{"formula": "CaGeHg", "sg": "P6_3mc, no. 186", "xc": "r²SCAN", "ratio of absorption cross-section to particle volume for a small sphere suspended in water at wavelengths of 400 to 700 nm [μm²/μm³]": 8.7, "ratio of absorption cross-section to particle volume for a small sphere suspended in water at wavelengths of 700 to 1350 nm [μm²/μm³]": 2.1}
{"formula": "HfPd8Sn2", "sg": "C2/m, no. 12", "xc": "r²SCAN", "ratio of absorption cross-section to particle volume for a small sphere suspended in water at wavelengths of 400 to 700 nm [μm²/μm³]": 15, "ratio of absorption cross-section to particle volume for a small sphere suspended in water at wavelengths of 700 to 1350 nm [μm²/μm³]": 6.0}
{"formula": "HfZr5", "sg": "Cmmm", "xc": "r²SCAN", "ratio of absorption cross-section to particle volume for a small sphere suspended in water at wavelengths of 400 to 700 nm [μm²/μm³]": 16, "ratio of absorption cross-section to particle volume for a small sphere suspended in water at wavelengths of 700 to 1350 nm [μm²/μm³]": 4.9}
{"formula": "ScPt2Si", "sg": "Cmcm", "xc": "r²SCAN", "ratio of absorption cross-section to particle volume for a small sphere suspended in water at wavelengths of 400 to 700 nm [μm²/μm³]": 9.6, "ratio of absorption cross-section to particle volume for a small sphere suspended in water at wavelengths of 700 to 1350 nm [μm²/μm³]": 4.9}
{"formula": "Ca2Ga4Pd3Si", "sg": "P-4m2, no. 115", "xc": "r²SCAN", "ratio of absorption cross-section to particle volume for a small sphere suspended in water at wavelengths of 400 to 700 nm [μm²/μm³]": 25, "ratio of absorption cross-section to particle volume for a small sphere suspended in water at wavelengths of 700 to 1350 nm [μm²/μm³]": 4.4}
{"formula": "Al2Co2Si", "sg": "P-3m1, no. 164", "xc": "r²SCAN", "ratio of absorption cross-section to particle volume for a small sphere suspended in water at wavelengths of 400 to 700 nm [μm²/μm³]": 17, "ratio of absorption cross-section to particle volume for a small sphere suspended in water at wavelengths of 700 to 1350 nm [μm²/μm³]": 9.0}
{"formula": "AgCaSr", "sg": "C2/m, no. 12", "xc": "r²SCAN", "ratio of absorption cross-section to particle volume for a small sphere suspended in water at wavelengths of 400 to 700 nm [μm²/μm³]": 59, "ratio of absorption cross-section to particle volume for a small sphere suspended in water at wavelengths of 700 to 1350 nm [μm²/μm³]": 6.0}
{"formula": "C2TiY", "sg": "P6_3/mmc, no. 194", "xc": "r²SCAN", "ratio of absorption cross-section to particle volume for a small sphere suspended in water at wavelengths of 400 to 700 nm [μm²/μm³]": 14, "ratio of absorption cross-section to particle volume for a small sphere suspended in water at wavelengths of 700 to 1350 nm [μm²/μm³]": 9.5}